DFT results

At the r2SCAN level, CaO6Sb2Ti (space group R3, rhombohedral) (remark: doubtful: two programs disagree under PBEsol) shows a length of lattice vector c of 15.48 Å.

At the BEEF-vdW level, At6F3LaLu2 (space group Cm, monoclinic) shows a heat of formation of -2.29 eV per atom.